Cu(110) slab, initially bare, with Br surface coverage of 8.4 atoms per square nanometre, reaction HBr(g) → Br(surface) + 1/2 H2(g), 0.72 nm² cell
functional: rev-vdW-DF2//r²SCAN+rVV10
remark: r2SCAN+rVV10 missed its lab check
integral reaction energy at this coverage, averaged from zero coverage: -1.33 eV

amorphous InGaZnO4 with 0.9 oxygen atoms per nm² of its clean surface exchanged for fluorine at 2 F per O, reaction O(surface) + 2 HF(g) → 2 F(surface) + H2O(g), 1.16 nm² cell
functional: RPA@PBEsol//r²SCAN+rVV10
remark: not checked against measurements; one patch of a glass that a learned potential made
integral reaction energy at this coverage, averaged from zero coverage: -1.80 eV

Al(110) slab, initially bare, with Cl surface coverage of 4.4 atoms per square nanometre, reaction 1/2 Cl2(g) → Cl(surface), 0.90 nm² cell
functional: r²SCAN+rVV10
remark: this method missed its lab check
integral reaction energy at this coverage, averaged from zero coverage: -2.51 eV
average ΔE of reaction over the coverage range from 2.2 per nm² to the present coverage: -2.47 eV

Mo(110) slab, initially bare, with F surface coverage of 14.3 atoms per square nanometre, reaction F(g) → F(surface), 0.84 nm² cell
functional: r²SCAN+rVV10
remark: this method missed its lab check
integral reaction energy at this coverage, averaged from zero coverage: -5.14 eV

initially bare bixbyite In2O3(111) surface at an adsorbed HF coverage of 6.8 nm⁻², reaction HF(g) → HF(surface, split or whole), 1.78 nm² cell
functional: rev-vdW-DF2//r²SCAN+rVV10
remark: not checked against measurements; a rebuilt layer, which a real surface needn't reach
integral reaction energy at this coverage, averaged from zero coverage: -1.28 eV
average ΔE of reaction over the coverage range from 5.1 per nm² to the present coverage: -1.22 eV

β-Si3N4(0001) with 6.0 OH and 6.0 NH per nm², in which Cl has replaced 4.0 OH per nm², reaction OH(surface) + HCl(g) → Cl(surface) + H2O(g), 1.50 nm² cell
functional: RPBE//r²SCAN+rVV10
remark: not checked against measurements; the starting surface has a lower form
integral reaction energy at this coverage, averaged from zero coverage: 0.24 eV
average ΔE of reaction over the coverage range from 2.0 per nm² to the present coverage: 0.25 eV

initially bare amorphous HfO2, after adsorbing 10.0 HBr per nm², reaction HBr(g) → HBr(surface, split or whole), 1.20 nm² cell
functional: r²SCAN+rVV10
remark: not checked against measurements; a rebuilt layer, which a real surface needn't reach; one patch of a glass that a learned potential made
integral reaction energy at this coverage, averaged from zero coverage: -1.16 eV
average ΔE of reaction over the coverage range from 7.5 per nm² to the present coverage: -0.55 eV

α-cristobalite SiO2(101) (initially 4.9 F/nm²) after 1.8 (O → 2 F) exchanges per nm², reaction O(surface) + F2(g) → 2 F(surface) + 1/2 O2(g), 1.63 nm² cell
functional: r²SCAN+rVV10
remark: not checked against measurements
integral reaction energy at this coverage, averaged from zero coverage: -3.93 eV

HBr-dosed m-ZrO2(-111), initially clean, at an uptake of 6.8 HBr nm⁻², reaction HBr(g) → HBr(surface, split or whole), 1.33 nm² cell
functional: (RPA+rSE)@PBEsol//r²SCAN+rVV10
remark: not checked against measurements; a rebuilt layer, which a real surface needn't reach; rSE may overbind here
integral reaction energy at this coverage, averaged from zero coverage: -1.34 eV

monolayer MoS2, after replacing 2.9 S per nm² by 2 O each, reaction S(surface) + O2(g) → 2 O(surface) + 1/2 S2(g), 1.40 nm² cell
functional: r²SCAN+rVV10
remark: not checked against measurements; a rebuilt layer, which a real surface needn't reach; this coverage is unstable against its neighbours, or a lower structure was missed
integral reaction energy at this coverage, averaged from zero coverage: -1.13 eV

silicon (100) surface, initially bare with p(2×2) buckled dimers, with 3.4 × 10¹⁴ F atoms/cm² adsorbed, reaction F(g) → F(surface), 1.18 nm² cell
functional: RPBE//r²SCAN+rVV10
remark: r2SCAN+rVV10 missed its lab check on metals
integral reaction energy at this coverage, averaged from zero coverage: -5.36 eV

Si0.5Ge0.5(100)-(2×1), with one H on each dimer atom, after replacing 1.6 H per nm² by Cl, reaction H(surface) + HCl(g) → Cl(surface) + H2(g), 1.23 nm² cell
functional: RPBE//r²SCAN+rVV10
remark: r2SCAN+rVV10 missed its lab check on metals; one random arrangement of the alloy
integral reaction energy at this coverage, averaged from zero coverage: -0.66 eV
average ΔE of reaction over the coverage range from 0.8 per nm² to the present coverage: -0.66 eV

initially bare rutile-phase TiO2(110) with O replaced by Cl (2 Cl per O) at an areal density of 3.5 O nm⁻², reaction O(surface) + Cl2(g) → 2 Cl(surface) + 1/2 O2(g), 1.15 nm² cell
functional: rev-vdW-DF2//r²SCAN+rVV10
remark: not checked against measurements; sensitive to the slab's thickness
integral reaction energy at this coverage, averaged from zero coverage: -0.12 eV

HCl-covered hydroxylated α-Al2O3(0001) (bridging OH 15.3 nm⁻², HCl 4.4 nm⁻²), reaction HCl(g) → HCl(surface, split or whole), 1.37 nm² cell
functional: RPBE//r²SCAN+rVV10
remark: not checked against measurements
integral reaction energy at this coverage, averaged from zero coverage: -0.26 eV
average ΔE of reaction over the coverage range from 2.9 per nm² to the present coverage: -0.15 eV

AlN(10-10), with one NH2 on each top Al and one H on each top N, after replacing 6.5 NH2 per nm² by F, reaction NH2(surface) + 1/2 F2(g) → F(surface) + 1/2 N2(g) + H2(g), 0.93 nm² cell
functional: RPBE//r²SCAN+rVV10
remark: not checked against measurements
integral reaction energy at this coverage, averaged from zero coverage: -3.23 eV

Pt(111) slab, initially bare, with H surface coverage of 22.5 atoms per square nanometre, reaction H(g) → H(surface), 0.80 nm² cell
functional: r²SCAN+rVV10
remark: this method missed its lab check; a rebuilt layer, which a real surface needn't reach; r2SCAN+rVV10's magnetism here may be an artefact
integral reaction energy at this coverage, averaged from zero coverage: -2.71 eV

initially clean InP(110) after adsorption of 10.9 H atoms per nm², reaction 1/2 H2(g) → H(surface), 1.47 nm² cell
functional: RPBE//r²SCAN+rVV10
remark: r2SCAN+rVV10 missed its lab check on metals; a rebuilt layer, which a real surface needn't reach
integral reaction energy at this coverage, averaged from zero coverage: 0.03 eV
average ΔE of reaction over the coverage range from 8.2 per nm² to the present coverage: 0.37 eV

Ru(10-10) slab, initially bare, with O surface coverage of 1.1 atoms per square nanometre, reaction O(g) → O(surface), 0.92 nm² cell
functional: RPBE//r²SCAN+rVV10
remark: r2SCAN+rVV10 missed its lab check; its electronic state is in doubt; r2SCAN+rVV10's magnetism here may be an artefact
integral reaction energy at this coverage, averaged from zero coverage: -5.27 eV

fluorinated w-ZnO(0001) (5.6 bridging F nm⁻²) after O → 2 F substitution at 2.8 O sites nm⁻², reaction O(surface) + 2 HF(g) → 2 F(surface) + H2O(g), 1.08 nm² cell
functional: HSE06//r²SCAN+rVV10
remark: not checked against measurements; a rebuilt layer, which a real surface needn't reach; the polar slab has an unscreened field
integral reaction energy at this coverage, averaged from zero coverage: -1.58 eV
average ΔE of reaction over the coverage range from 1.9 per nm² to the present coverage: -1.54 eV